First-principles data

TiSi2 (Fddd), interstitial P, most stable site, P takes a site of Si and pushes that atom out, P next to 5 Ti and 9 Si, host Si displaced off the lattice sites by DFT-r2SCAN (remark: rough, from a coarse k-mesh) → trace of the relaxation volume tensor 16.2 Å3
reaction Ni(cyclo[CCHCHCHCH])(Cp)* → Ni(Cp)* + cyclo[CCHCHCHCH]* on Ni/Si-terminated NiSi(010) (axes b < a < c) by harmonic transition-state theory on RPBE//rev-vdW-DF2 (remark: an adsorbate's ring lies on the surface, and has nearly left its metal; the surface itself rearranges; the barrier may be far too high, as the path may not begin at the reactant's lowest pose; may include a sideways shift of the top layer, which this method favours) → log10 k_fwd (s⁻¹) at 200 °C 9.2, log10 k_fwd (s⁻¹) at 300 °C 9.9, log10 k_fwd (s⁻¹) at 400 °C 10.5
zircon-type HfSiO4, Ti atom occupying a Hf lattice site, charge -1, spin 1/2, about D2d symmetry, nucleus: O with 1 Si at 1.63 Å and 2 Hf at 2.11 to 2.25 Å, 4.35 Å from the atom with the most spin, mean of 8 alike by DFT-HSE06 → smallest-magnitude principal value of the ¹⁷O hyperfine tensor -0.15 MHz, ¹⁷O principal hyperfine coupling constant (middle by magnitude) -0.16 MHz, ¹⁷O A-tensor eigenvalue of largest magnitude -0.64 MHz, core-polarization contribution to the ¹⁷O isotropic hyperfine coupling constant 0.02 MHz
NiSi2 (Fm-3m), Y on Ni's site by RPBE on r2SCAN geometries (remark: not checked against measurements) → Y impurity formation energy, referenced to bulk Y and bulk Ni 4.13 eV
Br-exchanged β-Si3N4(0001) (initially 6.0 OH and 6.0 NH per nm², 4.0 OH per nm² replaced by Br), reaction OH(surface) + HBr(g) → Br(surface) + H2O(g), 1.50 nm² cell by RPBE//r2SCAN+rVV10 (remark: not checked against measurements; the starting surface has a lower form) → mean reaction energy between zero coverage and this coverage 0.35 eV, average reaction energy from 2.0 per nm² to this coverage 0.37 eV
AlN(0001) with 75% OH and 25% H2O on the top-layer Al sites, Si atom (bonded to 4 Cl, and to O of the surface) of intact adsorbed SiCl4, coverage 1.00 per nm² by r2SCAN on r2SCAN+rVV10 geometries (remark: the slab has an unscreened polarization field; the surface is metastable, as it has a lower form; partly dissociated, with a bond stretched by over 18%; a bond of the surface opens) → net Bader charge of the silicon atom in the ground state 2.94 e, final-state Bader charge of Si, including the core-hole charge 2.39 e, adsorbate's uptake of Bader electrons in response to core ionisation (overstates the charge transfer) 0.28
adsorbate-free Ir(111), C atom (in C7H9; bonded to 3 C, and to Ir of the surface) of the adsorbed product of the step Ru(EtCp)2 → Ru(EtCp)* + EtCp*, coverage 0.98 per nm² by r2SCAN+rVV10 (remark: the product may have lower forms) → shortest C–C bond length 1.44 Å, d_max(C–C) 1.51 Å, adsorbate–surface C–Ir bond length 2.20 Å, vertical distance above the highest heavy atom of the adsorbate-free surface 2.3 Å
alpha-As2Te3 (C2/m), Pd on As's site, on the 4i site with 6 Te neighbours at a mean 2.87 Å by r2SCAN+rVV10 with HSE06 band edges (remark: spin-orbit coupling matters here, and is left out; less sure for a partly filled d or f shell; this method missed its lab check) → (+/0) level relative to the valence band maximum 0.52 eV, (+/0) level's depth below the conduction band minimum 0.24 eV
ordered Ga0.25Al0.75P (#215), Li atom occupying an Al lattice site, an ordered alloy by DFT-r2SCAN → shortest Li–Ga separation, defect charge +4 2.44 Å, magnitude of the Li displacement from its lattice site for defect charge +4 2.42 Å, shortest Li–P separation, defect charge -1 2.36 Å, magnitude of the Li displacement from its lattice site for defect charge -1 0.07 Å, shortest Li–P separation, defect charge -2 2.38 Å, magnitude of the Li displacement from its lattice site for defect charge -2 0.00 Å
a-InGaZnO4 dosed with 3.4 HCl per nm², starting from the bare surface, recoil ejection of Cl from the surface, kick along the outward normal to the Cl atom, which has 1 Cl-In bond to the surface and lies 0.01 Å below the highest atom, 1.16 nm² cell at 0 K by PBEsol on r2SCAN geometries (remark: not checked against measurements; a learned potential made the glass) → frozen-geometry removal energy E_rem of neutral Cl 4.01 eV
Ru(0001)-(2×2)-O (hcp hollow, 1/4 ML), band of the antisymmetric C-H stretch of CH3 bonded to N (the lower in wavenumber of 2 such; 2 modes per cell) at the reacting site after the step SiMe3(NMe2) → SiMe3* + NMe2*, 1.0 nm² cell by r2SCAN+rVV10 (remark: such values missed their lab check in r2SCAN+rVV10; the product may have lower forms) → lowest harmonic frequency in the band 3030 cm-1, upper end of the band's harmonic frequency range 3048 cm-1
NbN (#187), F trapped at a vacancy of Nb by PBEsol on rescaled r2SCAN geometries (remark: not checked against measurements) → log₁₀ cv for 50% F trapping at 100 °C (cv in vacancies per host atom) -41.6, log₁₀ cv for 50% F trapping at 400 °C (cv in vacancies per host atom) -23.5, log₁₀ cv for 50% F trapping at 800 °C (cv in vacancies per host atom) -15.1
Q³ α-cristobalite SiO2(101) surface (4.9 SiOH nm⁻²), band of the rock of CH3 bonded to N (mixed with the bend of OH bonded to Si; antisymmetric N-C stretch of CH3 bonded to N; the 3rd highest in wavenumber of 3 such; one mode per cell) at the reacting site after the step O-H* + Mo(NMe2)4 → O-Mo(NMe2)3* + HNMe2, 1.6 nm² cell by rev-vdW-DF2 (remark: such values missed their lab check in r2SCAN+rVV10; the product may have lower forms) → ω_harm 994 cm-1
Nb (#229), V on Nb's site at the 1/2⟨111⟩ edge dislocation, Burgers vector 1/2⟨111⟩, line along ⟨112⟩, glide plane (110), one defect per 8.0 Å of line by RPBE on PBEsol geometries (remark: the same calculation in r2SCAN missed its lab check in other metals) → defect–dislocation interaction energy, with attraction counted as positive 0.43 eV
4H-SiC, pair made of a Sc atom occupying a Si lattice site and an O interstitial, 4H polytype, charge +1, spin 1, on the quasi-cubic site of Si, about C1 symmetry, nucleus: C with 1 O at 1.37 Å, 2 Si at 1.83 Å and 1 Sc at 2.48 Å, with the most spin by r2SCAN on HSE06 geometries (remark: the ground state is unsure) → Voronoi atomic spin population ρ 0.610 electrons
clean (111) surface of CuO, reaction CuCl2(PMe3)2* + 2 H* (on O) → Cu vacancy holding 2 H + CuCl2(PMe3)2(g) at a top Cu atom (originally bonded to 3 O), 1.39 nm² cell by rev-vdW-DF2//r2SCAN+rVV10 (remark: not checked against measurements; a state is an ion pair, not a neutral adsorbed molecule; a state may be metastable; an electron also moves, which the equation doesn't show; another spin state is close in energy; its electronic state is in doubt; r2SCAN+rVV10 distorts this crystal's cell) → energy change on desorption of the etch product 2.25 eV
near-interface V_O–S defect in the o-Hf0.5Zr0.5O2(100)/a-SiO2 stack, 0.7 Å into the orthorhombic Hf0.5Zr0.5O2 from interface 1 by HISS (remark: one site in one model; a lower state of another sort isn't counted; the defect moves or rebonds away from this site; includes a wider rearrangement of the stack; not checked against measurements) → binding energy (positive if bound) relative to a free S atom (Fermi level at the VBM of orthorhombic Hf0.5Zr0.5O2) 11.06 eV
CHCNH2/CoSi2(110) with mixed Co/Si termination by rev-vdW-DF2 (remark: this method missed its lab check) → binding energy to the surface (negative if bound) -2.92 eV, formation energy relative to CH4(g), NH3(g) and H2(g) 2.17 eV
SiH3N(CH3)2* → SiH2N(CH3)2* + H* on the Si-terminated NbSi2(10-12) surface with 3.9 N(CH3)2/nm² preadsorbed, 1.53 nm² cell by harmonic transition-state theory on r2SCAN+rVV10//rev-vdW-DF2 (remark: the same calculation in rev-vdW-DF2 missed its lab check on clean surfaces' barriers; the layer rearranges into a higher form than its reference, and a lower one may exist; getting through the layer probably has a higher barrier; no saddle, as the path falls straight to the products; may be too fast, as any rise to the separated fragments isn't counted) → log10(sr) at 300 °C, with sr the reactive sticking coefficient without blocking by the layer -1.3
Si-I, pair made of substitutional Se and substitutional Zn, charge +1, spin 1/2, about Cs symmetry, nucleus: Si with 3 Si at 2.32 to 2.35 Å and 1 Zn at 2.40 Å, with the most spin, mean of 2 alike by PBEsol on HSE06 geometries (remark: probably depends on the cell's size; the isotropic part lacks core polarization) → isotropic hyperfine interaction with the ²⁹Si nucleus -31.5 MHz, A_dip(²⁹Si) (A∥ = A_iso + 2A_dip) -12.2 MHz
H-Ge(100) surface (2×1, 1 H on each dimer atom), etch step (*Ge)2(*GeH)Ge(NH2) + H2O(g) → (*Ge)2Ge(NH2)(OH) + *GeH2 (H2O breaking the Ge-Ge dimer bond), 1.28 nm² cell by r2SCAN+rVV10 (remark: not checked against measurements) → energy of adsorption before reaction (negative = favourable) -0.45 eV, energy of the product state with respect to the non-interacting reactants -0.14 eV
the aqueous oxidation of the Si-H bond of Si(SiH3)2F-H (a cluster model of silicon) by H2O2 with NH3, 3 further explicit waters, etchant at 1 mol/L, its parts already together, multistep oxidation by LC-ωPBE-D3(BJ)/SMD//B3LYP-D4 (remark: this method missed its lab check; the change with temperature is unreliable) → base-10 logarithm of the per-bond Eyring rate in s⁻¹ at 80 °C and a pre-associated etchant concentration of 1 mol L⁻¹ -1.6
ceria (CeO2), Be atom occupying a Ce lattice site by r2SCAN with HSE06 band edges → most positive stable charge state 4 e, minimum stable charge q_min -2 e
amorphous GaZnO_x (Ga/Zn = 5/1), O atom (bonded to 2 Ga and 2 Zn; 2.80 Å from the defect) at interstitial H (charge -1; as H on metal; nearest metals Ga at 1.6 Å, Zn at 2.2 Å, Zn at 2.8 Å, Ga at 2.9 Å and Ga at 3.0 Å) by LAK on r2SCAN geometries (remark: such values missed their lab check; a learned potential made the glass; usually not the lowest form at this charge; the sign means little, as η is near 1) → ¹⁷O QCC (C_Q) 2.97 MHz
wet-chemical oxidation of the Si-Ge bond in SiGe (SiH(GeH3)(OH)-GeH3 cluster) by F⁻-containing aqueous H2O2, 3 further explicit waters, etchant at 1 mol/L, its parts already together, multistep oxidation by PBE0-D3(BJ)/SMD//B3LYP-D4 (remark: this method missed its lab check; the change with temperature is unreliable; ωB97M-V's barriers for Ge and SiGe are far above those from measured etch rates) → base-10 logarithm of the per-bond Eyring rate in s⁻¹ at 80 °C and a pre-associated etchant concentration of 1 mol L⁻¹ 2.6
B-Nb2O5 (#15), Fe interstitial by DFT-r2SCAN (remark: a lower state may be missing) → number of unpaired electrons (q = +5) 3, number of unpaired electrons (q = +3) 5, number of unpaired electrons (q = +2) 4, number of unpaired electrons (q = +1) 3, number of unpaired electrons (q = 0) 2, Fe site-projected magnetic moment inside the PAW augmentation sphere, defect charge +5 2.40 μB
periodic (001) heterostructure of alternating B1-phase MgO and BeO layers, 2 and 1 cation planes in turn, stress-free, space group Cm, pseudocubic axes a ≤ b by DFT-PBEsol (remark: not checked against measurements; the rock-salt cell is probably only metastable; functionals give different forms of the rock-salt cell; functionals disagree on how polar it is) → average Mg polar off-centering along a 0.096 Å, polar displacement parallel to b averaged over magnesium sites 0.096 Å, mean polar off-centring of magnesium along the c axis 0.253 Å, formal-charge ionic polarization 82.0 μC/cm2
C (#227), cleavage on the (310) plane, a cut that shares one atomic plane's atoms between the two sides by DFT-r2SCAN (remark: this cut was chosen for its relaxed work, and a flat one may break fewer bonds) → tensile stress across the cleavage plane when rigidly opened by 0.15 Å 95.8 GPa, tensile stress across the cleavage plane when rigidly opened by 0.3 Å 153.9 GPa, tensile stress across the cleavage plane when rigidly opened by 0.45 Å 183.2 GPa, tensile stress across the cleavage plane when rigidly opened by 0.56 Å 190.9 GPa, tensile stress across the cleavage plane when rigidly opened by 0.6 Å 191.4 GPa, tensile stress across the cleavage plane when rigidly opened by 0.8 Å 134.6 GPa
amorphous 10:1:1 indium-gallium-zinc oxide, O atom (bonded to 2 In and 1 Ga; 2.24 Å from the defect) at an O vacancy (charge +2; the missing O was bonded to 3 In; nearest metals In at 1.8 Å, In at 2.4 Å, In at 2.5 Å, In at 3.2 Å and In at 3.3 Å) by HSE06 on r2SCAN geometries (remark: such values missed their lab check; a learned potential made the glass) → ¹⁷O QCC (C_Q) 5.83 MHz
bare Mo(110), gain peak (mostly the C-H stretch of CH3 bonded to C) in the infrared difference spectrum (after less before, reacting groups only, field normal to the surface, 20 cm-1 line width) of the step Pt(MeCp)Me3 → Pt(MeCp)Me2* + Me*, 1.1 nm² cell by r2SCAN+rVV10 (remark: not checked against measurements; other bonds also changed, which the equation doesn't show; the product may have lower forms) → increase in IIR per cell, reported as one line of the same peak amplitude 2.7 km/mol
supported Ti_5 cluster on bare m-HfO2(-111), lowest form found, unreacted with the surface by r2SCAN+rVV10 (remark: this method missed its lab check; rests on an intact structure that is metastable against reacting with the surface; the flat form isn't level) → island binding energy per atom with respect to well-separated adatoms (> 0 if bound) 0.87 eV, adatom detachment energy (one atom, final state an isolated adatom) 1.04 eV, binding energy relative to separate adsorbed clusters of 3 and 2 atoms (positive if bound) 1.33 eV
Ge4SeS3 (P-1), Si on S's site, an ordered alloy, on the 2i site with 3 Ge neighbours at a mean 2.44 Å by r2SCAN+rVV10 with HSE06 band edges (remark: a further charge may be stable; a charge may not be stable) → most positive stable charge state 4 e